{"compound": "BaPd6Sb4", "space_group": "P-6m2", "system": "Cd substituting for Sb (9-fold site), 1 in 12", "method": "HSE06", "substitutional energy [eV]": 0.6}
{"compound": "MgBi₄O₈", "space_group": "P1, No. 1", "system": "Se_Bi (site 3 of 4), substitution level 1/8", "method": "HSE06", "remark": "doubtful: it includes the strain energy of another functional's geometry", "substitutional energy [eV]": 0.5}
{"compound": "In₃GaAs₄", "space_group": "Pm, No. 6", "system": "S_As (site 4 of 4), substitution level 1/16", "method": "PBEsol", "substitutional energy [eV]": 0.0}
{"compound": "Cs₂AgBiBr₆", "space_group": "Fm-3m, No. 225", "system": "Sb_Bi, substitution level 1/4", "method": "BLYP+D3", "remark": "doubtful: it includes the strain energy of another functional's geometry", "substitutional energy [eV]": 0.5}
{"compound": "HfZrNi2Ge4", "space_group": "P4mm", "system": "Y substituting for Zr, 1 in 4", "method": "HSE06", "substitutional energy [eV]": 0.1}
{"compound": "Al₃B₂P₅", "space_group": "R3m, No. 160", "system": "Ga_Al (site 2 of 3), substitution level 1/9", "method": "PET-OMAD-S (machine-learned potential)", "substitutional energy [eV]": 0.2}
{"compound": "Ta₃Nb₂C₂N₃", "space_group": "P3m1, No. 156", "system": "Hf_Ta (site 1 of 3), substitution level 1/12", "method": "LDA", "remark": "doubtful: it includes the strain energy of another functional's geometry", "substitutional energy [eV]": 0.1}
{"compound": "D022 NbAl₃", "system": "Pd_Nb, substitution level 1/9", "method": "WC", "remark": "doubtful: it includes the strain energy of another functional's geometry", "substitutional energy [eV]": 0.8}
{"compound": "Sr₂CuO₂Cl₂", "space_group": "I4/mmm, No. 139", "system": "I_Cl, substitution level 1/10", "method": "BEEF-vdW", "remark": "doubtful: it includes the strain energy of another functional's geometry", "substitutional energy [eV]": 1.4}
{"compound": "AgAl₇", "space_group": "R-3m, No. 166", "system": "In_Al (site 1 of 4), substitution level 1/28", "method": "HSE06", "substitutional energy [eV]": 0.7}
{"compound": "rock-salt TaC", "space_group": "Fm-3m", "system": "Fe substituting for Ta, 1 in 16", "method": "PBEsol", "remark": "doubtful", "substitutional energy [eV]": 3.5}
{"compound": "Sr5Bi3", "space_group": "P63/mcm", "system": "Ge substituting for Bi, 1 in 12", "method": "PET-MAD-S 1.6 (machine-learned potential)", "substitutional energy [eV]": 0.9}